First-principles data

6-atom bismuth cluster on the (111) surface of silver, lowest flat-lying form; r2SCAN+rVV10; smallest Bi-Bi separation within the cluster 3.02 Å; shortest distance to a surface Ag atom 2.86 Å; Σq_Bader over the cluster atoms 0.45 e; net Hirshfeld spin moment of the cluster 0.0 Bohr magnetons; E_adh (vs. isolated cluster at its as-adsorbed geometry, positive if bound) 8.70 eV